compound & space group & case & method & remark & result \\
\hline
low-density amorphous structure of InGaZnO$_{4}$ at 4.75 grams per cubic centimetre & - & 12 O atoms (those within 4 Å of the defect) at an O vacancy holding one H (charge -1; as H on metal; the missing O was bonded to 2 In and 1 Ga; nearest metals Ga at 1.7 Å, In at 2.6 Å, Ga at 3.2 Å, Zn at 3.3 Å and In at 3.5 Å) & DFT (r2SCAN) & not checked against measurements; a learned potential made the glass; it may ionize in a larger cell; metals trap two of the electrons, and in HSE06 such forms are almost never as stable as charge +1; without the cell's charged background, about 0.2 eV higher per unit of positive charge & mean initial-state O 1s binding-energy shift (relative to the same atoms without the defect) -0.24 eV \\
an adlayer of atomic Br on Al-terminated Al3Ta(110) & - & 1.4 nm² cell & rev-vdW-DF2 & not checked against measurements; the surface itself rearranges; at best metastable in rev-vdW-DF2; may be far too high, as forms that rebuild the surface were set aside & mean formation energy per adsorbate (9.3 per nm², against Br2(g)) -1.74 eV \\
monoclinic ZrO$_{2}$, space group P21/c, with Ce substituted on 6.25% of the cation sublattice & - & polar-phase (111) in-plane lattice, ε$_{∥}$ = +3%, this phase in its lowest-energy epitaxial orientation, single quasirandom Zr$_{30}$Ce$_{2}$O$_{64}$ supercell & HSE06 on r2SCAN+rVV10 geometries & not checked against measurements & energy relative to the polar Pca21 film -42.5 meV per formula unit \\
β-Si3N4(10-10) with 4.5 NH2 and 4.5 NH per nm² & - & etch step (*N)3Si(NH2) + HF(g) + HF(g) → (*N)2SiF(NH2) + *NH + HF(g) (HF breaking the Si-N back bond, with a second HF as the proton's relay), 1.32 nm² cell & HSE06-D3(BJ)//r2SCAN+rVV10 with a ωB97M-V cluster correction & not checked against measurements; a lower adsorbed state, with the proton already passed, may exist; a proton is already shared or passed in the adsorbed state & co-adsorption energy of both molecules before reaction (negative if bound) -1.75 eV \\
PtCd & P4/mmm & - & DFT (PBEsol) & not checked against measurements & ballistic conductance per area (across the (001) plane) 0.800 ×10¹⁵ S/m²; ballistic conductance per area (across the (100) plane) 0.678 ×10¹⁵ S/m²; ballistic conductance per area (across the (110) plane) 0.621 ×10¹⁵ S/m²; ballistic conductance per area (across the (101) plane) 0.691 ×10¹⁵ S/m²; ballistic conductance per area (across the (111) plane) 0.664 ×10¹⁵ S/m²; ballistic conductance per area (mean over all planes) 0.690 ×10¹⁵ S/m² \\
amorphous oxide with a metal composition of In:Ga:Zn = 2:3:1 & - & In atom (bonded to 4 O at 2.05 to 2.07 Å), defect-free quenched configuration #2 & HSE06 on r2SCAN geometries & such values missed their lab check, which had only other elements; a learned potential made the glass & quadrupole coupling C_Q of ¹¹⁵In -201 MHz \\
amorphous Al2O3 with 7.2 OH per nm² & - & O atom (bonded to H and S; donating an H bond to O) of intact adsorbed MeSO3H, coverage 0.90 per nm² & PBEsol ΔSCF on r2SCAN+rVV10 geometries & its lab check passed, but had no case like this; one small patch, and a learned potential made the glass; the surface is metastable, as it has a lower form; at best metastable, as a reacted form is lower & core-level O 1s binding energy (from the vacuum level of the adsorbate-free surface, calibrated to one measured line) 538.52 eV; core-level O 1s binding-energy shift (relative to the substrate's own line) 2.48 eV \\
H-covered Si(111) surface, apart from the reacting sites & - & reaction SiH2Cl2(g) → SiH2Cl* + Cl* (dissociative adsorption) at two neighbouring top atoms (bare Si and bare Si), surface supercell of 1.15 nm² & RPBE//r2SCAN+rVV10 & not checked against measurements & adsorption energy before reaction (negative if bound) 0.18 eV; reaction energy (from the separated reactants to the product) -1.84 eV \\